Crystal & Symmetry & System & Functional & Remark & Result \\
\hline
α-cristobalite SiO$_{2}$(101) slab with single (Q3) silanols at a coverage of 4.9 nm⁻² & - & F atom (bonded to Al; accepting an H bond from O; one of 2 alike) of intact adsorbed AlF3, coverage 0.61 per nm² & HSE06 ΔSCF on r²SCAN+rVV10 geometries & not checked against measurements & core-level F 1s binding-energy shift (relative to F bonded to Al in gaseous AlF3) -1.64 eV \\
Mo((CH3)3CN)2(N(CH3)2)2 adsorbed on Mo(110) & - & - & rev-vdW-DF2 & this method missed its lab check on binding energies & harmonic free energy of adsorption at 10 Pa (200 °C) -2.83 eV; harmonic free energy of adsorption at 10 Pa (300 °C) -2.43 eV; harmonic free energy of adsorption at 10 Pa (400 °C) -2.03 eV \\
amorphous In-Ga-Zn-O (In:Ga:Zn = 4:2:3) & - & O atom (bonded to 2 In and 1 Ga; 3.00 Å from the defect) at interstitial H (charge +1; as a hydroxyl; nearest metals In at 2.7 Å, Ga at 2.7 Å, In at 2.8 Å, In at 2.8 Å and Ga at 3.2 Å) & HSE06 on r²SCAN geometries & such values missed their lab check; a learned potential made the glass & quadrupole coupling C_Q of ¹⁷O 4.82 MHz \\
reaction Co(Cp)* → Co* + (Cp)* on Al/Co-terminated CoAl(110) & - & - & harmonic transition-state theory on RPBE//rev-vdW-DF2 & may include the slab's own magnetism; a much lower path may exist; DFT didn't follow the whole path & log10 of the forward rate constant in s⁻¹ (200 °C) -4.1; log10 of the forward rate constant in s⁻¹ (300 °C) -1.2; log10 of the forward rate constant in s⁻¹ (400 °C) 0.8 \\
bare Rh(111) & - & C atom (bonded to H, C and 2 Co) of intact adsorbed dicobalt hexacarbonyl tert-butylacetylene, coverage 1.01 per nm² & PBEsol ΔSCF on r²SCAN+rVV10 geometries & its lab check passed, but had no case like this; at best metastable, as a reacted form is lower & core-level C 1s binding energy (from the Fermi level, calibrated to one measured line) 283.73 eV \\
one Zr atom on free-standing pristine monolayer 1H-NbS2 & - & where it lands & rev-vdW-DF2 & - & Bader charge of Zr 1.62 e; Hirshfeld moment of Zr 0.00 μB; net spin moment 0 μB; shortest Zr-S distance 2.35 Å; shortest Zr-Nb distance 3.17 Å \\
pair of neutral Ne and Zn atoms in vacuum & - & lowest electronic state found & scalar-relativistic r²SCAN & - & highest occupied orbital energy (0.15 Å apart) -2.51 eV; highest occupied orbital energy (0.2 Å apart) -2.92 eV; highest occupied orbital energy (0.25 Å apart) -3.07 eV; highest occupied orbital energy (0.3 Å apart) -4.92 eV; highest occupied orbital energy (0.35 Å apart) -4.57 eV; highest occupied orbital energy (0.4 Å apart) -4.18 eV \\
gaseous SnMe2(NMe2) & - & name: (dimethylamido)dimethyltin & PBE0-D3(BJ)//ωB97X-D3(BJ) & not checked against measurements & vertical ionization energy 6.69 eV; adiabatic ionization energy 6.01 eV; vertical electron affinity 0.96 eV; adiabatic electron affinity 1.58 eV; anion vertical detachment energy 2.24 eV \\
amorphous In-Ga-Zn-O (In:Ga:Zn = 2:1:1) & - & H atom (neighbours Ga at 1.64 Å (which has 4 O), In at 2.34 Å (2 O); nearest O at 2.60 and 2.64 Å) at an O vacancy holding one H (charge -1; as H on metal; the missing O was bonded to 1 In, 1 Ga and 1 Zn; nearest metals In at 2.2 Å, In at 2.6 Å, Ga at 3.3 Å, Zn at 3.6 Å and Ga at 3.8 Å) & r2SCAN & such values missed their lab check, which had only other elements; a learned potential made the glass; it may ionize in a larger cell; metals trap two of the electrons, and in HSE06 such forms are almost never as stable as charge +1; includes a lasting rearrangement of the glass & quadrupole coupling C_Q of ²H 0.059 MHz; field-gradient asymmetry η 0.12 \\
Pd$_{2}$Si & #189 & - & PBEsol + non-self-consistent spin-orbit coupling on rescaled r²SCAN geometries & not checked against measurements & bulk ballistic conductance per area at 300 K (along [11-20]) 0.350 ×10¹⁵ S/m² \\
borophosphosilicate glass (Si$_{28}$B$_{6}$P$_{4}$O$_{75}$, B:P:Si = 3:2:14) & - & reaction Si-O + H2O → Si-OH + H-O of one molecule with one Si-O bond, at one 1.61 Å bond picked as typical, with the attacked Si bonded to 4 O, and the leaving O to 2 Si at an angle of 144° to the bond, at the transition state & r²SCAN+rVV10 & the glass is a bond-switching model & imaginary wavenumber with the rest of the glass held still 466 cm-1; distance from the attacked Si to the leaving O 1.93 Å; distance from the attacked Si to the molecule's O 1.79 Å; distance from the molecule's O to the transferred H 1.35 Å; distance from the leaving O to the transferred H 1.10 Å \\
H$_{3}$PO$_{4}$-assisted hydrolysis of the Si–O bond in Si(OH)$_{3}$-OHf(OH)$_{3}$ (hafnium silicate cluster model) in aqueous solution & - & 3 further explicit waters, etchant at 1 mol/L, associative path & ωB97M-V/SMD//B3LYP-D4 & this method missed its lab check; in ωB97M-V/SMD it lies below a neighboring minimum, so is no barrier from that side; includes the metal's uptake of water; the metal may hold too few waters; forms with a further bridge, which can be much lower, were left out & Gibbs energy of the third transition state relative to the separated reactants (Si-O breaks, 25 °C) -5.9 kJ/mol \\
Ta2N & P-31m & Mo on Ta's site & RPBE on r²SCAN geometries & not checked against measurements & solution energy (against bulk Mo and bulk Ta) 0.95 eV \\
H_i defect in amorphous In-Zn oxide, cation ratio In:Zn = 5:1 & - & charge +1, as a hydroxyl whose O is bonded to In at 2.20 Å, In at 2.23 Å, In at 2.29 Å, with the next O 1.74 Å from H & r2SCAN & a learned potential made the glass; this method's wavenumbers just missed their lab check & harmonic O-H stretch wavenumber 3132 cm-1; O-H bond length 0.995 Å; Bader charge of H 0.61 e \\
hydroxylated β-Ga$_{2}$O$_{3}$(010) (5.8 terminal OH/nm², 5.8 bridging OH/nm²) & - & C atom (in C6H6N; bonded to H and 2 C; one of 5 alike) of the adsorbed product of the step OH* + aniline → NHPh* + H2O, coverage 0.73 per nm² & r²SCAN+rVV10 & the product may have lower forms & bond length C-H 1.09 Å; shortest bond length C-C 1.39 Å; longest bond length C-C 1.41 Å; height above the adsorbate-free surface's top heavy atom 1.4 Å \\
perovskite-phase BaZrO$_{3}$ & - & (110) film at 0% biaxial strain, space group C2/c, pseudocubic axes a ≤ b & PBEsol on r²SCAN+rVV10 geometries & not checked against measurements; its symmetry isn't settled & mean Born effective charge of O along a -2.95 e; mean Born effective charge of O along b -2.96 e; mean Born effective charge of O along c -2.95 e \\
underdense amorphous InGaZnO$_{4}$ of density 5.53 g/cm³ & - & O atom (bonded to 2 In and 2 Zn; 3.15 Å from the defect) at interstitial H (charge +1; as a hydroxyl; nearest metals Zn at 2.3 Å, Ga at 2.5 Å, In at 2.6 Å, Zn at 2.8 Å and In at 2.9 Å) & LAK on r²SCAN geometries & such values missed their lab check; a learned potential made the glass & quadrupole coupling C_Q of ¹⁷O 1.58 MHz \\
TiH(CH$_{3}$)Cl$_{2}$* -> Ti(CH$_{3}$)Cl$_{2}$* + H* on γ-TiAl(110) with Al termination & - & - & r²SCAN+rVV10//rev-vdW-DF2 & the same calculation in rev-vdW-DF2 missed its lab check; the slab's lower magnetic state isn't used & activation barrier from the adsorbed reactant 0.53 eV \\
CHC adsorbed on Ru(0001) already carrying 3.9 CN adsorbates per square nanometre & - & 1.02 nm² cell & rev-vdW-DF2 & this method missed its lab check on clean surfaces & formation energy (against CH4(g) and H2(g)) 2.40 eV; change in adsorption energy from the clean surface (positive if weaker) 0.56 eV \\
aqueous SiH$_{3}$-H + F⁻ reaction (Si–H scission) & - & 3 further explicit waters, etchant at 1 mol/L, associative path & r²SCAN-D4/SMD//B3LYP-D4 & this method missed its lab check & Gibbs energy of the reactant complex relative to the separated reactants (25 °C) 25.9 kJ/mol; Gibbs energy of the first transition state relative to the separated reactants (Si-F forms, 25 °C) 63.0 kJ/mol; Gibbs energy of the intermediate relative to the separated reactants (adduct, 25 °C) 53.2 kJ/mol; Gibbs energy of the second transition state relative to the separated reactants (Si-H breaks and H transfer, 25 °C) 90.8 kJ/mol; Gibbs energy of the product complex relative to the separated reactants (25 °C) -20.1 kJ/mol \\
the gas-phase dissociative electron attachment e⁻ + GaF3(NHMe2) → GaF2(NHMe2)⁻ (as loosely held pieces) + F & - & - & ωB97M-V//ωB97X-D3(BJ) & not checked against measurements & thermochemical threshold energy at 0 K 3.51 eV \\
Si$_{0.5}$Ge$_{0.5}$(100)-(2×1) with one Cl on each dimer atom, after exchanging 1.6 Cl per nm² for F & - & reaction Cl(surface) + 1/2 F2(g) → F(surface) + 1/2 Cl2(g), 1.23 nm² cell & RPBE//r²SCAN+rVV10 & r2SCAN+rVV10 missed its lab check on metals; one random arrangement of the alloy & mean reaction energy (from zero up to this coverage) -2.04 eV \\
ordered Hf$_{0.5}$Zr$_{0.5}$O$_{2}$ & #7 & $\mathrm{La_{Zr}}$, polar orthorhombic phase, Hf and Zr in alternate (001) planes, charge -1, atom: Zr with 7 O at 1.98 to 2.30 Å, 3.8 Å from the defect & r2SCAN & - & Bader charge of Zr (ground state) 2.65 e; change in the Bader charge of Zr (from the perfect crystal) -0.02 e \\
antipolar o-ZrO$_{2}$ (011) film (Pbca, freestanding, 3 cation layers thick) & - & indexed on a 10.1 × 5.3 × 5.1 Å cell, bare & r²SCAN+rVV10 & not checked against measurements; the film left that phase as it relaxed, and what it became depends on the search & mean cation Bader charge in cation layer 1 (counted from the surface, mean of both faces) 2.61 e; mean cation Bader charge in cation layer 2 (counted from the surface, mean of both faces) 2.59 e \\
wurtzite ZnO doped with 25% Be on the cation sites & - & (0001) film at -1% biaxial strain, one quasi-random Zn36Be12O48 cell & r²SCAN+rVV10 & not checked against measurements & lattice constant a 3.058 Å; lattice constant c 5.022 Å \\
hydroxylated monoclinic HfO2(-111), with 2.3 terminal OH and 2.3 bridging OH per nm² & - & band of the bend of OH bonded to two Hf (the 2nd highest in wavenumber of 5 such; one mode per cell) at the reacting site after the step O-HfCl3* + H2O → O-HfCl2(OH)* + HCl (earlier: HfCl4 binds at O-H and loses Cl as HCl), 1.3 nm² cell & rev-vdW-DF2 & such values missed their lab check in r2SCAN+rVV10; the product may have lower forms & harmonic wavenumber 758 cm-1 \\
wurtzite AlN & - & $\mathrm{Cl_{N}}$, charge -1, spin 1/2, about Cs symmetry, nucleus: N with 4 Al at 1.88 to 1.99 Å, 1.99 Å from the atom with the most spin, mean of 2 alike & DD-PBE0 on HSE06 geometries & - & isotropic ¹⁴N hyperfine coupling a 13.4 MHz; axial ¹⁴N hyperfine coupling b (A∥ = a + 2b) 1.02 MHz; quadrupole coupling eQVzz/h of ¹⁴N -0.33 MHz; net spin on the atom (in its Voronoi cell) 0.029 electrons \\
anatase TiO$_{2}$:Zr (5 Zr_Ti per 8 f.u.) & - & one quasi-random cell, stress-free, space group P2, the ideal anatase cell's axes a ≤ b & PBEsol & the same calculation in r2SCAN+rVV10 missed its lab check & soft-mode frequency along a 249 cm-1; soft-mode frequency along b 249 cm-1; soft-mode frequency along c 300 cm-1; soft-mode share of the ionic permittivity along a 0.23; soft-mode share of the ionic permittivity along b 0.23; soft-mode share of the ionic permittivity along c 0.42 \\
clean Ta(110) surface & - & surface Ta atom (bonded to 10 Ta, and to O of the adsorbate; level with the adsorbate-free surface's top heavy atom; one of 3 alike) beside the adsorbed product of the step Ru(dmbd)(CO)3 → Ru(dmbd)(CO)2* + CO* (dmbd = 2,3-dimethylbutadiene), coverage 0.81 per nm² & RPBE ΔSCF on r²SCAN+rVV10 geometries & its lab check passed, but had no case like this; the product may have lower forms & core-level Ta 4f7/2 binding energy (from the Fermi level, calibrated to one measured line) 22.14 eV; core-level Ta 4f7/2 binding-energy shift (relative to the substrate's own line) 0.57 eV \\
ligand exchange [TaOCl(OH)$_{3}$(H$_{2}$O)]⁻ + H⁺ + Cl⁻ → [TaCl$_{2}$(OH)$_{4}$]⁻ + H$_{2}$O in water & - & - & ωB97M-V/SMD//B3LYP-D4 with 12 explicit outer waters & not checked against measurements, and ωB97M-V/SMD's mean absolute error on binding constants is 1.8 log units & log10 of the equilibrium constant at 25 °C -1.9; standard Gibbs energy of reaction at 25 °C 11.0 kJ/mol \\
gas-phase abstraction Pt(CH3)2(cod) + H → Pt(CH2)(CH3)(cod) + H2 & - & cod: 1,5-cyclooctadiene & ωB97M-V//ωB97X-D3(BJ) & this method missed its lab check on activation energies & activation enthalpy at 298 K (from separated reactants, doublet path) 22.3 kJ/mol \\
[Fe(CH$_{4}$N$_{2}$O)(H$_{2}$O)$_{5}$]3+ (solvent: water) & - & octahedral, sextet, ligand bound by 1 carbonyl O; ligand, in any protonation state: urea & ωB97M-V/SMD//B3LYP-D4 with 12 explicit outer waters & - & total intrinsic atomic orbital charge on the outer waters 0.88 e \\